cubic molybdenum [Im3̄m], S randomly substituted for Mo, 6.0 per 100 lattice sites by DFT-PBEsol => typical nearest-neighbour S–S separation 3.39 Å, typical separation of S from its nearest Mo neighbour 2.46 Å, typical nearest-neighbour Mo–Mo separation 2.67 Å